Calculated properties

| compound | symmetry | measured | method | result |
|---|---|---|---|---|
| K3Sc3Zr2O10 | Cm | - | r²SCAN+rVV10 | calculated electronic band gap 4.8 eV |
| CoVO₄ | Cmcm, No. 63 | - | r²SCAN+U | calculated density 4.52 g/cc; formation energy ΔEcp relative to the most competing phases 39 meV atom⁻¹ |
| Na₄O(O₂) | C2/m, No. 12 | - | PBE | bulk modulus B0 44 GPa |
| BeSiN2 | Pmc21 | BeSiN2 (wurtzite, P63mc): density 3.12 g/cm³ (pycnometric) | r²SCANh | calculated lowest direct bandgap 7.03 eV; calculated density 3.28 g/cc; formation energy ΔEcp relative to the most competing phases -139 meV atom⁻¹ |